- SrNd2Co2Si3O12 [I41/acd]: r2SCAN+U atomic volume 12 Å^3/atom
- Ta2S [P4/ncc]: r2SCAN+rVV10 enthalpy of formation -0.7 eV per atom